| formula | symmetry | case | functional | remark | result |
|---|---|---|---|---|---|
| Mg3YZn3 | P63/m | (0001) surface, 6.8 Å film | DFT-LDA | - | density of electronic states g(E) within roughly 0.2 eV on either side of the Fermi level 0.633 states/eV per atom |
| TaRh2Al | - | (110) slab, ~10 Å thick, outermost Al replaced by Sn | N12 | - | density of electronic states g(E) within roughly 0.2 eV on either side of the Fermi level 0.589 states/eV per atom |
| Ti2Ag | I4/mmm | - | SG4 | - | density of electronic states g(E) within roughly 0.2 eV on either side of the Fermi level 0.701 states/eV per atom; average electron speed at the Fermi level 3.315 10⁵ m/s |
| Pd4Au3(1 1 0) slab | Immm | 11.4 Å thin film | GGA-PBEsol | - | density of electronic states g(E) within roughly 0.2 eV on either side of the Fermi level 1.335 states/eV per atom |
| Y6RuGa2(10-10) slab | P-62m | 6.7 Å thin film | r²SCAN | - | density of electronic states g(E) within roughly 0.2 eV on either side of the Fermi level 1.193 states/eV per atom |
| HfGe2(1 1 0) slab | Cmcm | 3.7 Å thin film | GGA-PBEsol | - | density of electronic states g(E) within roughly 0.2 eV on either side of the Fermi level 0.780 states/eV per atom |
| Y6MnSn2(10-10) slab | P-62m | 14.0 Å thin film | HSE | - | density of electronic states g(E) within roughly 0.2 eV on either side of the Fermi level 0.493 states/eV per atom; spin polarisation of the electronic states near the Fermi level -73.36 %; largest atomic spin magnetic moment 4.370 μB |
| BaMg3(0001) slab | P63/mmc | 8.0 Å thin film | HSE | - | density of electronic states g(E) within roughly 0.2 eV on either side of the Fermi level 0.747 states/eV per atom |
| TiPt2Zn2(1 1 0) slab | C2/m | 9.8 Å thin film | GGA-PBEsol | - | density of electronic states g(E) within roughly 0.2 eV on either side of the Fermi level 0.696 states/eV per atom |
| BaIrRhB2 | I-4m2 | - | MS-B86bl | - | density of electronic states g(E) within roughly 0.2 eV on either side of the Fermi level 0.225 states/eV per atom |
| Fe2Co3 | R-3m | (0001) surface, 12.1 Å film | DFT-LDA | - | density of electronic states g(E) within roughly 0.2 eV on either side of the Fermi level 0.989 states/eV per atom; spin polarisation of the electronic states near the Fermi level -64.72 %; largest atomic spin magnetic moment 2.603 μB; magnetocrystalline anisotropy energy (MAE, easy axis positive) 0.048 meV/atom; m_L (most magnetic element) 0.055 μB |
| Mn3P(0 0 1) slab | Cmcm | 6.9 Å thin film | HSE | not the ground state | density of electronic states g(E) within roughly 0.2 eV on either side of the Fermi level 0.461 states/eV per atom; spin polarisation of the electronic states near the Fermi level -16.59 %; largest atomic spin magnetic moment 4.201 μB |
| LaIrRhSb2(1 0 0) slab | P4/nmm | 9.1 Å thin film | r2SCAN+SOC | - | density of electronic states g(E) within roughly 0.2 eV on either side of the Fermi level 0.582 states/eV per atom |
| MoRu2 | - | (0001) slab, ~13 Å thick, outermost Ru replaced by Ni | WC | - | density of electronic states g(E) within roughly 0.2 eV on either side of the Fermi level 0.893 states/eV per atom |
| Pd2AuCuSn4 | - | (10-10) slab, ~11 Å thick, outermost Sn replaced by Pb | GGA-PBEsol | - | density of electronic states g(E) within roughly 0.2 eV on either side of the Fermi level 0.487 states/eV per atom |
| CaZn | Pm-3m | - | DFT-LDA | - | density of electronic states g(E) within roughly 0.2 eV on either side of the Fermi level 0.689 states/eV per atom; average electron speed at the Fermi level 6.003 10⁵ m/s |